Computed values

Q: What does DFT (r2SCAN) give for Mo6Ni16Ge7 (No. 225)?
A: The calculated band gap is 0.0 eV.

Task: estimate the r²SCANh result for Mg23RuW8O48 (No. 1).
Answer: calculated band gap 1.8 eV

Task: estimate the r²SCANh result for Ti5Sn17O38(AsO6)(AsO4) (No. 5).
Answer: calculated band gap 2.1 eV

Task: estimate the r²SCAN+rVV10 result for Na2Si7As6 (No. 12).
Answer: calculated band gap 0.9 eV

Task: estimate the DFT (r2SCAN) result for Ag2HgGeSe2S2 (No. 1) (no spin).
Answer: calculated band gap 0.8 eV

Task: estimate the DFT (r2SCAN) result for BaPt8HgSi8 (No. 83).
Answer: calculated band gap 0.0 eV

Task: estimate the hybrid DFT (HSE06) result for LiLa2VO6 (No. 148).
Answer: calculated band gap 3.2 eV

Q: What does r²SCAN+rVV10 give for Hf4C3Sb2 (No. 164)?
A: The calculated band gap is 0.0 eV.

Q: What does DD-r²SCANH with spin-orbit coupling give for Zn3Si5C2N6 (No. 217)?
A: The calculated band gap is 4.5 eV.

Task: estimate the DFT (r2SCAN) result for Ta5Ag (Cmmm).
Answer: calculated band gap 0.0 eV

Task: estimate the r²SCAN+rVV10 result for BiMgTaO6 (No. 102).
Answer: calculated band gap 1.6 eV

Q: What does r²SCAN+rVV10 give for BeAl2SnAs4 (No. 31)?
A: The calculated band gap is 0.9 eV.

Task: estimate the hybrid DFT (HSE06) result for Sr8Ca8Y7Ru8O45(BO3) (No. 1).
Answer: calculated band gap 2.4 eV

Task: estimate the hybrid DFT (HSE06) result for Mg3Te2I2 (P-3m1).
Answer: calculated band gap 2.5 eV

Task: estimate the QSGW result for TiSi2O6 (No. 15).
Answer: calculated band gap 7.7 eV

Q: What does hybrid DFT (HSE06) give for V2Mo2O11 (No. 1)?
A: The calculated band gap is 2.5 eV.

Q: What does DFT (r2SCAN) give for Hf16Ni31InAl16 (No. 217)?
A: The calculated band gap is 0.0 eV.

Task: estimate the r²SCAN+U+rVV10 result for NiReAsO7 (No. 147).
Answer: calculated band gap 3.5 eV

Task: estimate the hybrid DFT (HSE06) result for Li3OF (Pm-3m).
Answer: calculated band gap 5.8 eV

Task: estimate the r²SCAN+rVV10 result for Na2HgSiSe4 (No. 82).
Answer: calculated band gap 2.0 eV

Q: What does hybrid DFT (HSE06) give for Be9Al22Si9As40 (No. 3)?
A: The calculated band gap is 0.8 eV.

Task: estimate the r²SCANh result for Zn8Ta7O24(HCO3) (No. 6).
Answer: calculated band gap 4.8 eV

Q: What does hybrid DFT (HSE06) give for strontium hydrogen phosphate (SrHPO4) (No. 1)?
A: The calculated band gap is 7.1 eV.

Task: estimate the r²SCAN+rVV10 result for TlPa2O6 (No. 164).
Answer: calculated band gap 0.1 eV